Computed values

We ran vdW-DF3-opt1 on CsBeAs (P63/mmc) and found that its lowest optical phonon at the zone centre (negative if imaginary) is 42.76 cm⁻¹.
Measurements on Fe3O4 (Fd-3m) find a saturation moment per atom of 0.586 μB (approximate). When magnetite (ferrosoferric oxide) (Fd-3m) is calculated with HSE06, the magnetic moment is 2.0 μB per atom.